DFT results

1. HfF4 (100), reaction Hf* + 4 F* + pyridine(g) → Hf vacancy + HfF4(py)(g) (py = pyridine) at a top Hf atom (originally bonded to 6 F), surface unit cell of 1.52 nm²: r2SCAN+rVV10 (remark: not checked against measurements) ΔE_rxn per atom removed (overall reaction) 2.45 eV
2. fluorinated α-Al2O3(0001), θ(F) = 10.2 nm⁻², reaction Al* + 3 F* + 2 HCOOH(g) → Al vacancy + AlF(HCOO)2(g) + 2 HF(g) at a top Al atom (originally bonded to 3 F and 3 O), 1.37 nm² cell of a rebuilt version of the surface: ωB97M-V//r2SCAN+rVV10 (remark: r2SCAN+rVV10 missed its lab check on which materials etch; the starting site has a lower form; the surface has many rebuilt forms, and lower ones may exist) ΔE_rxn per atom removed (overall reaction) 4.36 eV
3. a-HfO2 surface, F surface density 6.7 nm⁻², reaction Hf* + 4 F* + SiBr4(g) → Hf vacancy + HfF3Br(g) + SiFBr3(g) at a top Hf atom (originally bonded to 5 F and 1 O), surface unit cell of 1.19 nm²: RPBE//r2SCAN+rVV10 (remark: r2SCAN+rVV10 missed its lab check on which materials etch; one patch of a glass that a learned potential made; the surface is metastable, as it has a lower form) ΔE_rxn per atom removed (overall reaction) 1.28 eV
4. periodic bulk crystal of ZrF4 (C2/c), etch reaction ZrF4(s) + HNMe2(g) → ZrF3(NMe2)(g) + HF(g): HSE06-D3(BJ)//r2SCAN+rVV10 (remark: only r2SCAN+rVV10 has a lab check's verdict) ΔE_rxn per atom removed (overall reaction) 3.35 eV
5. NiCl2 (10-14), reaction Ni* + 2 Cl* + THF(g) → Ni vacancy + NiCl2(THF)(g) at a top Ni atom (originally bonded to 5 Cl), surface unit cell of 1.44 nm²: r2SCAN+rVV10 (remark: not checked against measurements) ΔE_rxn per atom removed (overall reaction) 2.36 eV
6. α-AlF3(01-12) + 1 AlF3, reaction Al* + 3 F* + 3 SiBr4(g) → AlBr3(g) + 3 SiFBr3(g) at the added Al atom (originally bonded to 5 F), surface unit cell of 1.92 nm²: RPBE//r2SCAN+rVV10 (remark: r2SCAN+rVV10 missed its lab check on which materials etch) ΔE_rxn per atom removed (overall reaction) 1.04 eV
7. periodic bulk crystal of HfF4 (C2/c), etch reaction HfF4(s) + 3 CF3COOH(g) → HfF(CF3COO)3(g) + 3 HF(g): r2SCAN+rVV10 ΔE_rxn per atom removed (overall reaction) 3.17 eV
8. CoCl2 (10-14), reaction Co* + 2 Cl* + 2 HBr(g) → Co vacancy + CoBr2(g) + 2 HCl(g) at a top Co atom (originally bonded to 5 Cl), surface unit cell of 1.49 nm²: rev-vdW-DF2//r2SCAN+rVV10 (remark: r2SCAN+rVV10 missed its lab check on which materials etch) ΔE_rxn per atom removed (overall reaction) 1.85 eV
9. periodic bulk crystal of GaF3 (R-3c), etch reaction GaF3(s) + H(Me2amd)(g) → GaF2(Me2amd)(g) + HF(g) (Me2amd = N,N'-dimethylacetamidinate): ωB97M-V//r2SCAN+rVV10 (remark: only r2SCAN+rVV10 has a lab check's verdict) ΔE_rxn per atom removed (overall reaction) 2.03 eV
10. periodic bulk crystal of ZnO (P63mc), etch reaction ZnO(s) + 2 Htfac(g) → Zn(tfac)2(g) + H2O(g) (tfac = trifluoroacetylacetonate): ωB97M-V//r2SCAN+rVV10 (remark: only r2SCAN+rVV10 has a lab check's verdict) ΔE_rxn per atom removed (overall reaction) 0.15 eV
11. bare β-Ga2O3(010), reaction Ga* + 3 HCl(g) + pyridine(g) → Ga vacancy holding 3 H + GaCl3(py)(g) (py = pyridine) at a top Ga atom (originally bonded to 3 O), 1.37 nm² cell: r2SCAN+rVV10 (remark: not checked against measurements; the surface is metastable, as it has a lower form) ΔE_rxn per atom removed (overall reaction) -5.51 eV
12. MgCl2 (10-14), reaction Mg* + 2 Cl* + 2 CO(g) → Mg vacancy + MgCl2(CO)2(g) at a top Mg atom (originally bonded to 5 Cl), surface unit cell of 1.56 nm²: RPBE//r2SCAN+rVV10 (remark: not checked against measurements) ΔE_rxn per atom removed (overall reaction) 1.40 eV
13. LaF3 (0001), reaction La* + 3 F* + 2 iPrOH(g) → La vacancy + LaF(OiPr)2(g) + 2 HF(g) at a top La atom (originally bonded to 9 F), surface unit cell of 1.33 nm²: RPBE//r2SCAN+rVV10 (remark: r2SCAN+rVV10 missed its lab check on which materials etch) ΔE_rxn per atom removed (overall reaction) 4.44 eV
14. InF3 (01-12), reaction In* + 3 F* + 2 SiCl4(g) → In vacancy + InFCl2(g) + 2 SiFCl3(g) at a top In atom (originally bonded to 6 F), surface unit cell of 1.17 nm²: RPBE//r2SCAN+rVV10 (remark: r2SCAN+rVV10 missed its lab check on which materials etch) ΔE_rxn per atom removed (overall reaction) 1.26 eV
15. fluorinated monoclinic HfO2(-111) surface at a F coverage of 18.3 nm⁻², reaction Hf* + 4 F* + 4 HCl(g) → Hf vacancy + HfCl4(g) + 4 HF(g) at a top Hf atom (originally bonded to already come out onto the surface, 6.3 Å from its site, and has 6 F), 1.31 nm² cell of a rebuilt version of the surface: rev-vdW-DF2//r2SCAN+rVV10 (remark: r2SCAN+rVV10 missed its lab check on which materials etch; the surface has many rebuilt forms, and lower ones may exist; the surface is metastable, as it has a lower form) ΔE_rxn per atom removed (overall reaction) 3.08 eV